Task: estimate the r2SCAN+rVV10 result for an O atom (in a molecule with no bond to the surface; bonded to H and C; donating an H bond to O) of intact adsorbed EtCOOH on amorphous SiO2 with 4.1 OH per nm² (coverage 0.69 per nm²) (remark: one small patch, and a learned potential made the glass; the surface is metastable, as it has a lower form).
Answer: d(O–H) 0.98 angstrom, d(O–C) 1.33 angstrom, H···acceptor distance of the hydrogen bond donated to O 1.85 angstrom and height above the topmost non-hydrogen atom of the adsorbate-free surface -0.8 angstrom

Task: estimate the r2SCAN+rVV10 result for an O atom (in Cl4HOSi2; bonded to H and Si; donating an H bond to O) of the adsorbed product of the step O-Si(SiCl3)Cl2* + H2O → O-Si(SiCl3)Cl(OH)* + HCl (earlier: Si2Cl6 binds at O-H and loses Cl as HCl; SiCl3 = trichlorosilyl) on am-InGaZnO$_4$ with a surface OH concentration of 6.9 per nm² (areal coverage of 0.86 per square nanometer) (remark: one small patch, and a learned potential made the glass; the surface is metastable, as it has a lower form; the product may have lower forms).
Answer: d(O–H) 1.00 angstrom, d(O–Si) 1.60 angstrom, H···acceptor distance of the hydrogen bond donated to O 1.67 angstrom and height above the topmost non-hydrogen atom of the adsorbate-free surface 1.4 angstrom

Q: What does r2SCAN+rVV10 give for an O atom (bonded to H and C, and to Hf of the surface; donating an H bond to O) of intact adsorbed CF3COOH on hydroxylated monoclinic HfO$_2$(-111) surface (2.3 terminal OH/nm², 2.3 bridging OH/nm²) (areal coverage of 0.76 per square nanometer) (remark: at best metastable, as a reacted form is lower; a bond of the surface opens)?
A: The d(O–H) is 1.01 angstrom, the d(O–C) is 1.45 angstrom, the O(adsorbate)-Hf(surface) bond distance is 2.34 angstrom, the H···acceptor distance of the hydrogen bond donated to O is 1.64 angstrom and the height above the topmost non-hydrogen atom of the adsorbate-free surface is 0.4 angstrom.

Task: estimate the r2SCAN+rVV10 result for an O atom (in C4H13N2OZr; bonded to H and Zr, and to Zr of the surface) of the adsorbed product of the step O-Zr(NMe2)3* + H2O → O-Zr(NMe2)2(OH)* + HNMe2 (earlier: Zr(NMe2)4 binds at O-H and loses NMe2 as HNMe2) on hydroxylated monoclinic ZrO2(-111), with 4.5 bridging OH per nm² (coverage 0.75 per nm²) (remark: the product may have lower forms).
Answer: d(O–H) 0.96 angstrom, d(O–Zr) 2.12 angstrom, O(adsorbate)-Zr(surface) bond distance 2.22 angstrom and height above the topmost non-hydrogen atom of the adsorbate-free surface 0.9 angstrom

Q: What does r2SCAN+rVV10 give for a surface O atom (bonded to H and Al; level with the surface's top heavy atom; one of 2 alike) of am-Al$_2$O$_3$ with a surface OH concentration of 7.2 per nm² (remark: one small patch, and a learned potential made the glass; the surface is metastable, as it has a lower form)?
A: The d(O–H) is 0.95 angstrom and the d(O–Al) is 1.71 angstrom.

Task: estimate the r2SCAN+rVV10 result for an O atom (bonded to H and C, and to Ga of the surface) of intact adsorbed MeOH on clean GaAs(110) surface (areal coverage of 0.74 per square nanometer).
Answer: d(O–H) 0.98 angstrom, d(O–C) 1.44 angstrom, O(adsorbate)-Ga(surface) bond distance 2.09 angstrom and height above the topmost non-hydrogen atom of the adsorbate-free surface 1.0 angstrom

Q: What does r2SCAN+rVV10 give for an O atom (bonded to H and C; donating an H bond to O) of intact adsorbed EtCOOH on Mo(110), with half a layer of O in threefold hollows (2×1) (coverage 0.89 per nm²)?
A: The d(O–H) is 1.04 angstrom, the d(O–C) is 1.29 angstrom, the H···acceptor distance of the hydrogen bond donated to O is 1.50 angstrom and the height above the topmost non-hydrogen atom of the adsorbate-free surface is 2.3 angstrom.